1. Cd4SSe2Te (I-42m), (100) surface, 15.3 Å film: HISS (remark: doubtful: it includes the strain energy of another functional's geometry) surface energy 0.75 J/m²
2. (100) RhAu<sub>3</sub>Cu<sub>4</sub> surface (C2/m, #12), 6.0 Å film: HSE06 (remark: doubtful: it includes the strain energy of another functional's geometry) surface energy 1.40 J/m²
3. 1T-VS<sub>2</sub> (P-3m1, #164), Cl<sub>S</sub>, 1 in 18: PBEsol+DMFT largest long-lived d-shell local moment in the paramagnetic state 0.532 Bohr magnetons, largest instantaneous d-shell magnetic moment 1.879 Bohr magnetons
4. Zr2CoZn (P4/mmm), Mg substituting for Zn, 1 in 8: PBEsol lattice parameter a 3.217 angstrom, lattice constant c 6.530 angstrom, average of the 8 shortest interatomic distances from the doping site 2.909 angstrom, volume change per atom 1.010 %
5. Ba<sub>2</sub>GeO<sub>4</sub> (P2<sub>1</sub>/m, #11): PBEsol volume per atom 17.6 Å³ per atom
6. Ca<sub>2</sub>Zn<sub>7</sub>In (C222, #21), Li<sub>Zn</sub> (site 3 of 5), 1 in 21: r²SCAN DOS within ~0.4 eV of E<sub>F</sub> 0.414 states/eV per atom
7. ε1-Cu3Ge (Pmmn), (100) surface, 4.2 Å film: WC (remark: doubtful: it includes the strain energy of another functional's geometry) surface energy 1.17 J/m²
8. PtSeTe (P21/m): HSE06 DOS within ~0.2 eV of E<sub>F</sub> 0.241 states/eV per atom